r2SCAN+rVV10 predicts that the reaction AsH2C(CH3)3(g) → AsHC(CH3)3* + H* (dissociative adsorption) at neighbouring atoms of two dimers in one row (bare Si and bare Si) on clean Si(001) 2×1 (lateral cell area of 2.36 nm²) (remark: this method missed its lab check on barriers; the path was followed in a higher electronic state) has an activation energy with respect to the adsorbed reactant of 0.41 eV.
HSE06-D3(BJ)//r2SCAN+rVV10 with a ωB97M-V cluster correction gives the reaction N-Ta(NH2)(NMe2)3* + NH3 → N-Ta(NH2)2(NMe2)2* + HNMe2 (co-reactant's ligand exchange; following N-H* + Ta(NMe2)5 → N-Ta(NMe2)4* + HNMe2 and then N-Ta(NMe2)4* + NH3 → N-Ta(NH2)(NMe2)3* + HNMe2; the grafted Ta is bonded to one NH of the surface) on β-Si3N4(0001) with NH2 at 6.0 × 10¹⁴ cm⁻² and NH at 6.0 × 10¹⁴ cm⁻² (lateral cell size 1.50 nm²) (remark: r2SCAN+rVV10 missed its lab check on barriers) a ΔE‡ relative to the adsorbed reactants of 0.92 eV, a ΔETS (vs. separated reactants) of 0.47 eV, a reverse barrier from the adsorbed products of 0.52 eV and an overall barrier Eb (biggest climb from any state to a downstream state, up to and including desorption) of 0.92 eV.
rev-vdW-DF2//r2SCAN+rVV10 gives the etch step *InF3 + *O + HF(g) + H2O(g) → *InF3-F + *O-H + H2O(g) (HF splitting its H-F bond over InF3 and O, with H2O as the proton's relay) on fluorinated Ia-3 In2O3(111) carrying 10.1 F per square nanometre (at a site with one In that starts bonded to O at 2.09, O at 2.17, O at 2.29, F at 2.11, F at 2.16 and F at 2.24 Å, 1.78 nm² cell) (remark: not checked against measurements; a higher saddle may lie on the way; a lower path may exist; a surface atom is also pulled from its site; the surface has many forms, and lower ones may exist) a reaction barrier measured from the adsorbed initial state of 1.22 eV, a ΔETS vs. isolated reactants of -0.52 eV, a reverse barrier from the adsorbed products of 0.52 eV and a max(E_later − E_earlier) over all pairs of states on the reaction pathway, desorption included of 1.60 eV.
RPBE//r2SCAN+rVV10 predicts that the reaction Ga(C2H5)2* → GaC2H5* + H* + C2H4(g) (β-hydride elimination; the group's β H atom goes to a surface Ge atom that is three or more bonds from its site) at the two atoms of one dimer (Ge-Ga(C2H5)2 and Ge-H) on otherwise clean Ge(001)-2×1 (2.56 nm² cell) (remark: not checked against measurements; the surface rearranged as it relaxed) has a ΔE‡ of 1.00 eV and a reverse barrier from the adsorbed products of 0.57 eV.
r2SCAN+rVV10 gives the reaction NH3(g) + CH3* → NH2* + CH4(g) (exchange with a surface group; the molecule's H atom bonds to the surface group's C atom, and the rest of the molecule stays on the surface) at a surface Ga atom on otherwise hydrogen-covered (0001) face of GaN subjected to −1.5% strain parallel to the surface (H coverage of 3/4 monolayer, adjacent Ga-H group, surface supercell of 1.02 nm²) (remark: not checked against measurements) an activation energy with respect to the adsorbed reactant of 1.50 eV, an energy of the transition state above the separated reactants of -0.47 eV and a reverse barrier from the adsorbed products of 0.21 eV.
r2SCAN+rVV10 gives the reaction O-Si(SiCl3)Cl2* + tBuOH → O-Si(SiCl3)Cl(OtBu)* + HCl (co-reactant's ligand exchange; following O-H* + Si2Cl6 → O-Si(SiCl3)Cl2* + HCl; the grafted Si is bonded to one O of the surface; SiCl3 = trichlorosilyl) on α-cristobalite SiO2(101) with 4.9 single silanols per nm² (1.63 nm² cell) (remark: this method missed its lab check on barriers; a higher saddle may lie on the way) a ΔE‡ relative to the adsorbed reactants of 0.66 eV, a ΔETS (vs. separated reactants) of -0.23 eV, a reverse barrier from the adsorbed products of 0.62 eV and an overall barrier Eb (biggest climb from any state to a downstream state, up to and including desorption) of 0.66 eV.
rev-vdW-DF2//r2SCAN+rVV10 predicts that the reaction SiH3CH3(g) → SiH3* + CH3* (dissociative adsorption; SiH3 goes to the Sn atom and CH3 to the Ge atom) at the two atoms of one dimer (bare Ge and bare Sn) on Ge(001)-(2×1) with all other surface sites capped by H (lateral cell area of 2.56 nm²) (remark: r2SCAN+rVV10 missed its lab check on barriers; the saddle covers only part of the step) has an activation energy with respect to the adsorbed reactant of 1.43 eV and an energy of the transition state above the separated reactants of 1.00 eV.
RPBE//r2SCAN+rVV10 gives the ligand transfer F* + CH3COOH → CH3COO* + HF, which hands CH3COO to a top Zn atom (originally bonded to 4 F and 1 O) on fluorinated wurtzite ZnO(10-10), with 11.9 F per nm² (1.34 nm² cell) (remark: r2SCAN+rVV10 missed its lab check on barriers; a lower path may exist; the surface is metastable, as it has a lower form) a reaction barrier with respect to the adsorbed reactant of 0.46 eV, a ΔETS (relative to the separated reactants) of 0.50 eV, a reverse barrier from the adsorbed products of 0.10 eV and a largest cumulative energy rise from any state to a later one on the reaction and desorption pathway of 0.50 eV.
HSE06-D3(BJ)//r2SCAN+rVV10 predicts that the etch step (*Ge)2(*SiH)Ge• + CH3F(g) → (*Ge)2(*SiH)GeF + CH3(g) (the dangling bond taking F from CH3F) on (100)-oriented Si0.5Ge0.5 with a 2×1 surface whose dimer atoms each carry one H (1.22 nm² slab model) (remark: this method missed its lab check on barriers; one random arrangement of the alloy; semilocal DFT tends to lower or remove radicals' barriers) has a reaction barrier measured from the adsorbed initial state of 1.27 eV, a ΔETS vs. isolated reactants of 1.06 eV, a reverse barrier from the adsorbed products of 1.10 eV and a max(E_later − E_earlier) over all pairs of states on the reaction pathway, desorption included of 1.27 eV.
r2SCAN on r2SCAN+rVV10 geometries gives the reaction Te-O + H2O → Te-OH + H-O of one molecule with one Te-O bond in amorphous-phase TeO2 (bond with the minimum transition-state energy among those sampled) (remark: barely checked against measurements; a learned potential made the glass; probably about 0.2 eV too low, to judge by coupled cluster on molecules; the molecule may have easier ways to react; a higher saddle may lie on the way; includes the molecule's move from another atom, where it may react more easily) an ETS − E(lowest state of the molecule beside the bond) of 0.66 eV.
rev-vdW-DF2//r2SCAN+rVV10 predicts that the reaction Ga(CH3)3(g) → Ga(CH3)2* + CH3* (dissociative adsorption; Ga(CH3)2 goes to the Bi atom and CH3 to the Ga atom) at two bonded surface atoms (bare Ga and bare Bi) on GaAs(110) surface without adsorbates (lateral cell area of 1.35 nm²) (remark: r2SCAN+rVV10 missed its lab check on barriers; a barrierless path may exist) has a forward barrier, highest climb from a minimum to a saddle point of 0.21 eV, an energy of the transition state above the separated reactants of -0.21 eV, a reverse activation barrier Ea(rev) of 0.67 eV and a maximum uphill energy along the reaction pathway, from any state to any later one of 0.21 eV.
ωB97M-V//r2SCAN+rVV10 predicts that the ligand transfer F* + Zn(C2H5)2 → C2H5* + ZnF(C2H5), which hands C2H5 to a top Al atom (originally bonded to 2 O and 2 F) on fluorinated α-phase Al2O3(0001) with 10.2 F per square nanometre (A = 1.37 nm² per surface cell) (remark: r2SCAN+rVV10 missed its lab check on barriers; the starting site has a lower form) has a reaction barrier with respect to the adsorbed reactant of 0.04 eV, a ΔETS (relative to the separated reactants) of -0.70 eV and a reverse barrier from the adsorbed products of 0.08 eV.
ωB97M-V//r2SCAN+rVV10 predicts that the ligand transfer F* + TiCl4 → Cl* + TiFCl3, which hands Cl to the added Zn atom (originally bonded to 5 F) on ZnF2 (110) with one ZnF2 unit added (A = 1.65 nm² per surface cell) (remark: r2SCAN+rVV10 missed its lab check on barriers; a higher saddle may lie on the way; a lower path may exist; the saddle may be that of another motion) has a reaction barrier with respect to the adsorbed reactant of 0.45 eV, a ΔETS (relative to the separated reactants) of -1.23 eV and a reverse barrier from the adsorbed products of 0.06 eV.
RPBE//r2SCAN+rVV10 gives the reaction H2(g) + Cl* → H* + HCl(g) (exchange with a surface group; the molecule's H atom bonds to the surface group's Cl atom, and the rest of the molecule stays on the surface) at a surface In atom on otherwise clean InN(11-20) (a neighbouring N bears H, 1.40 nm² cell) (remark: not checked against measurements; the saddle covers only part of the step) an activation energy with respect to the adsorbed reactant of 0.79 eV, an energy of the transition state above the separated reactants of 0.84 eV and a max(Ej − Ei) over all states i and later states j of the reaction path, including the desorbed state of 1.03 eV.
r2SCAN+rVV10 predicts that the etch step CF4(g) → CF (on 3 Nb) + 3 F (each on 3 Nb) (CF4 breaking its C-F bond) on Nb (110) surface, no adsorbates (A = 1.23 nm² per surface cell) (remark: not checked against measurements) has a reaction barrier with respect to the adsorbed reactant of 0.86 eV, a ΔETS (relative to the separated reactants) of 0.68 eV, a barrier height for the reverse reaction of 8.23 eV and an effective activation energy Ea,eff (largest uphill climb from any state to a later one) of 0.86 eV.
rev-vdW-DF2//r2SCAN+rVV10 gives the reaction O-H* + MoCl5 → O-MoCl4* + HCl (first ligand exchange) on hydroxylated monoclinic HfO2(-111) surface with terminal and bridging OH densities of 2.3 and 2.3 nm⁻², respectively (lateral cell area of 1.31 nm²) (remark: r2SCAN+rVV10 missed its lab check on barriers; a higher saddle may lie on the way; a lower path may exist; other bonds change too) an activation energy with respect to the adsorbed reactant of 1.26 eV.